| Formula | Space group | Theory | Rigidity modulus [GPa] | Modulus of elasticity [GPa] |
|---|---|---|---|---|
| Cs2CuTaSe4 | Fddd | DFT (r2SCAN) | 7 | 19 |
| LiSiON | Pca21 | DFT (r2SCAN) | 90 | 213 |